At the r2SCAN+rVV10//rev-vdW-DF2 level, an adlayer of Me-amd on Al/Ru-terminated RuAl(110) (1.01 nm² cell, Me-amd: N,N'-dimethylacetamidinate) (remark: not checked against measurements; the surface itself rearranges; at best metastable in rev-vdW-DF2; a forced packing, past saturation; the slab's lower magnetic state isn't used) shows a mean formation energy per adsorbate (4.9 per nm², against CH4(g), NH3(g) and H2(g)) of 5.14 eV.

According to RPBE//rev-vdW-DF2, an adlayer of Al(CH₃) on Al/Cu-terminated θ-CuAl₂(101) (surface cell area 1.41 nm²) (remark: not checked against measurements; lies above a mixture of thinner and denser layers in rev-vdW-DF2) has a mean formation energy per adsorbate (2.8 per nm², against Al(s), CH4(g) and H2(g)) of 0.36 eV.

According to r2SCAN+rVV10//rev-vdW-DF2, an adlayer of PtCp on Pt(111) (surface cell area 1.69 nm²) (remark: not checked against measurements) has a mean formation energy per adsorbate (0.6 per nm², against Pt(s), CH4(g) and H2(g)) of 5.54 eV, a mean formation energy per adsorbate (1.2 per nm², against Pt(s), CH4(g) and H2(g)) of 5.67 eV, a mean formation energy per adsorbate (2.4 per nm², against Pt(s), CH4(g) and H2(g)) of 5.68 eV, a mean formation energy per adsorbate (3.5 per nm², against Pt(s), CH4(g) and H2(g)) of 5.92 eV, a mean formation energy per adsorbate (4.1 per nm², against Pt(s), CH4(g) and H2(g)) of 6.05 eV and a mean formation energy per adsorbate (4.7 per nm², against Pt(s), CH4(g) and H2(g)) of 6.19 eV.

At the rev-vdW-DF2 level, an adlayer of Cp on Al-terminated NiAl(100) (1.49 nm² cell) (remark: not checked against measurements; a forced packing, past saturation) shows a mean formation energy per adsorbate (5.4 per nm², against CH4(g) and H2(g)) of 5.30 eV.

At the r2SCAN+rVV10//rev-vdW-DF2 level, RhCp/Rh(100) (surface cell area 1.16 nm²) (remark: not checked against measurements; at best metastable in rev-vdW-DF2; lies above a mixture of thinner and denser layers in rev-vdW-DF2) shows a mean formation energy per adsorbate (4.3 per nm², against Rh(s), CH4(g) and H2(g)) of 5.56 eV.

At the r2SCAN+rVV10//rev-vdW-DF2 level, Ir(100) with an adlayer of C atoms (surface cell area 1.19 nm²) (remark: the surface itself rearranges; a forced packing, past saturation) shows a mean formation energy per adsorbate (15.9 per nm², against CH4(g) and H2(g)) of 2.19 eV.

According to RPBE//rev-vdW-DF2, Al-terminated Ni₂Al₃(10-11) with an adlayer of CHC (surface cell area 1.21 nm²) (remark: not checked against measurements) has a mean formation energy per adsorbate (0.8 per nm², against CH4(g) and H2(g)) of 3.24 eV, a mean formation energy per adsorbate (1.7 per nm², against CH4(g) and H2(g)) of 3.27 eV, a mean formation energy per adsorbate (3.3 per nm², against CH4(g) and H2(g)) of 3.46 eV, a mean formation energy per adsorbate (4.1 per nm², against CH4(g) and H2(g)) of 3.50 eV, a mean formation energy per adsorbate (5.8 per nm², against CH4(g) and H2(g)) of 3.79 eV and a mean formation energy per adsorbate (6.6 per nm², against CH4(g) and H2(g)) of 3.88 eV.

At the r2SCAN+rVV10//rev-vdW-DF2 level, an adlayer of NH₂ on Al-terminated D023-ZrAl₃(110) (surface cell area 1.47 nm²) (remark: not checked against measurements; the surface itself rearranges; lies above a mixture of thinner and denser layers in rev-vdW-DF2) shows a mean formation energy per adsorbate (8.2 per nm², against NH3(g) and H2(g)) of -0.89 eV.